First-principles data

gaseous bis(cyclopentadienyl)dimethyltitanium (TiCp2Me2), Ti atom (bonded to 12 C), single molecule in vacuum
functional: r²SCAN+rVV10
length of the shortest titanium–carbon bond: 2.16 Å
largest bonded Ti–C distance: 2.43 Å